DFT results

crystal & space group & system & experimental value & functional & result \\
\hline
tetragonal LaLiOS & P4/nmm & - & - & DFT (PBE) & lattice constant a 4.021 angstrom; lattice parameter c 8.775 angstrom \\
B3 MgO (110) & - & 6.5 Å thick film & MgO (Fm-3m): ionisation energy = 9.1 eV (UPS) & HSE06+D3(BJ) & ionization potential (IP) 6.68 eV \\